Simulation summary

OsAl (Pm3̄m, no. 221), Au impurity, rich limits set by the pure elements or spontaneous vacancies, ignoring other compounds / optB86b-vdW on r2SCAN geometries (remark: the same calculation in r2SCAN missed its lab check; this route is in doubt) / Os-rich equilibrium activation enthalpy of diffusion via V_Os, with its most stable site as the zero of energy 4.14 eV / equilibrium activation energy for diffusion by the Al vacancy mechanism, relative to its most stable site (Os-rich limit) 8.03 eV / equilibrium activation energy for diffusion by the Os vacancy mechanism, relative to its most stable site (Al-rich limit) 3.41 eV / Al-rich equilibrium activation enthalpy of diffusion via V_Al, with its most stable site as the zero of energy 10.24 eV